Simulation summary

* isolated neutral Ne–La diatomic system, lowest electronic state found, spin-unrestricted: scalar-relativistic MP2 (remark: unlike r2SCAN's) net number of unpaired spins at a separation of 0.5 Å 5, net number of unpaired spins at a separation of 2.8 Å 1, net number of unpaired spins at a separation of 3 Å 1
* isolated neutral As–La diatomic system, lowest electronic state found, spin-unrestricted: scalar-relativistic r2SCAN net number of unpaired spins at a separation of 0.7 Å 4, net number of unpaired spins at a separation of 0.8 Å 2, net number of unpaired spins at a separation of 0.9 Å 2, net number of unpaired spins at a separation of 1 Å 2, net number of unpaired spins at a separation of 1.1 Å 2, net number of unpaired spins at a separation of 1.2 Å 2
* isolated neutral O–Au diatomic system, lowest electronic state found, spin-unrestricted: scalar-relativistic r2SCAN net number of unpaired spins at a separation of 0.2 Å 1, net number of unpaired spins at a separation of 0.25 Å 1, net number of unpaired spins at a separation of 0.3 Å 1, net number of unpaired spins at a separation of 0.35 Å 1, net number of unpaired spins at a separation of 0.4 Å 1, net number of unpaired spins at a separation of 0.45 Å 1
* isolated neutral Rb–Pd diatomic system, lowest electronic state found, spin-unrestricted: scalar-relativistic Hartree-Fock (remark: unlike r2SCAN's) net number of unpaired spins at a separation of 0.4 Å 3, net number of unpaired spins at a separation of 0.5 Å 3
* isolated neutral Ge–Se diatomic system, lowest electronic state found, spin-unrestricted: scalar-relativistic r2SCAN net number of unpaired spins at a separation of 0.6 Å 2, net number of unpaired spins at a separation of 0.7 Å 0.00, net number of unpaired spins at a separation of 0.8 Å 0.00, net number of unpaired spins at a separation of 0.9 Å 0.00, net number of unpaired spins at a separation of 1 Å 0.00, net number of unpaired spins at a separation of 1.1 Å 0.00
* isolated neutral Mn–Co diatomic system, lowest electronic state found, spin-unrestricted: scalar-relativistic r2SCAN net number of unpaired spins at a separation of 1.2 Å 2, net number of unpaired spins at a separation of 1.3 Å 2, net number of unpaired spins at a separation of 1.4 Å 4, net number of unpaired spins at a separation of 1.5 Å 4, net number of unpaired spins at a separation of 1.6 Å 4, net number of unpaired spins at a separation of 1.8 Å 6
* an isolated pair of neutral Fe and Ru atoms, lowest electronic state found, spin-unrestricted: scalar-relativistic r2SCAN net number of unpaired spins at a separation of 0.25 Å 2, net number of unpaired spins at a separation of 0.3 Å 0.00, net number of unpaired spins at a separation of 0.35 Å 0.00, net number of unpaired spins at a separation of 0.4 Å 2, net number of unpaired spins at a separation of 0.45 Å 2, net number of unpaired spins at a separation of 0.5 Å 2
* isolated neutral Cr–Ba diatomic system, lowest electronic state found, spin-unrestricted: scalar-relativistic r2SCAN net number of unpaired spins at a separation of 0.8 Å 0.00, net number of unpaired spins at a separation of 0.9 Å 0.00, net number of unpaired spins at a separation of 1 Å 0.00, net number of unpaired spins at a separation of 1.1 Å 0.00, net number of unpaired spins at a separation of 1.2 Å 2, net number of unpaired spins at a separation of 2.8 Å 6
* isolated neutral P–Y diatomic system, lowest electronic state found, spin-unrestricted: scalar-relativistic r2SCAN net number of unpaired spins at a separation of 1.1 Å 2, net number of unpaired spins at a separation of 1.2 Å 2, net number of unpaired spins at a separation of 1.3 Å 2, net number of unpaired spins at a separation of 1.4 Å 2, net number of unpaired spins at a separation of 1.5 Å 2, net number of unpaired spins at a separation of 1.6 Å 2
* an isolated pair of neutral V and Au atoms, lowest electronic state found, spin-unrestricted: scalar-relativistic r2SCAN net number of unpaired spins at a separation of 0.3 Å 2, net number of unpaired spins at a separation of 0.35 Å 2, net number of unpaired spins at a separation of 0.4 Å 2, net number of unpaired spins at a separation of 0.45 Å 2, net number of unpaired spins at a separation of 0.5 Å 2, net number of unpaired spins at a separation of 0.6 Å 4
* isolated neutral Al–Xe diatomic system, lowest electronic state found, spin-unrestricted: scalar-relativistic r2SCAN net number of unpaired spins at a separation of 2 Å 1, net number of unpaired spins at a separation of 2.2 Å 1, net number of unpaired spins at a separation of 2.4 Å 1, net number of unpaired spins at a separation of 2.6 Å 1, net number of unpaired spins at a separation of 2.8 Å 1, net number of unpaired spins at a separation of 3 Å 1
* isolated neutral Ru–Xe diatomic system, lowest electronic state found, spin-unrestricted: scalar-relativistic r2SCAN net number of unpaired spins at a separation of 0.35 Å 2, net number of unpaired spins at a separation of 0.4 Å 2, net number of unpaired spins at a separation of 0.45 Å 2, net number of unpaired spins at a separation of 0.6 Å 0.00, net number of unpaired spins at a separation of 0.8 Å 0.00, net number of unpaired spins at a separation of 0.9 Å 0.00
* isolated neutral Ga–Re diatomic system, lowest electronic state found, spin-unrestricted: scalar-relativistic ωB97M-V (remark: unlike r2SCAN's) net number of unpaired spins at a separation of 1.2 Å 0.00, net number of unpaired spins at a separation of 1.4 Å 2
* isolated neutral N–Ga diatomic system, lowest electronic state found, spin-unrestricted: scalar-relativistic LDA (remark: unlike r2SCAN's) net number of unpaired spins at a separation of 1.5 Å 0.00
* isolated neutral Na–Rb diatomic system, lowest electronic state found, spin-unrestricted: scalar-relativistic MP2 (remark: unlike r2SCAN's) net number of unpaired spins at a separation of 0.3 Å 2, net number of unpaired spins at a separation of 0.35 Å 2, net number of unpaired spins at a separation of 0.4 Å 2, net number of unpaired spins at a separation of 0.45 Å 2, net number of unpaired spins at a separation of 0.5 Å 2, net number of unpaired spins at a separation of 0.6 Å 2
* an isolated pair of neutral C and Hf atoms, lowest electronic state found, spin-unrestricted: scalar-relativistic ωB97M-V (remark: unlike r2SCAN's) net number of unpaired spins at a separation of 0.25 Å 2, net number of unpaired spins at a separation of 0.3 Å 2, net number of unpaired spins at a separation of 0.35 Å 2, net number of unpaired spins at a separation of 0.6 Å 2, net number of unpaired spins at a separation of 0.9 Å 0.00, net number of unpaired spins at a separation of 1.1 Å 0.00